DFT results

Crystal, Symmetry, Case, Method, Remark, Top optical phonon [cm-1]
trigonal Pb2CdS2Se, "P-3m1, #164", under 1 GPa, PBEsol, without LO-TO splitting, 243
rhombohedral HgPb3Se3Te, "R3m, #160", -, PBEsol, without LO-TO splitting, 166
tetragonal LuRu2B2, "I4/mmm, #139", -, SevenNet-l3i5 (machine-learned potential), doubtful: this method may have relaxed the cell to another structure than the given one; without LO-TO splitting, 580
tetragonal KLiCdSe2, "I-4m2, #119", -, PBEsol, without LO-TO splitting, 320
Heusler FeCo2Ge, "Fm-3m, #225", "+2.4% [110] uniaxial strain, lateral dimensions fixed", PBEsol, without LO-TO splitting, 253
CsIO3, Pmn21, -, PBEsol+D3(BJ), without LO-TO splitting, 697
cubic PbTiF6, "Fm-3m, #225", -, r2SCAN, without LO-TO splitting, 633
Mo2S2SeTe, Cm, "+2% biaxial strain in the (100) plane, other dimensions held", PET-OMAD-S+D3(BJ) (machine-learned potential), without LO-TO splitting, 417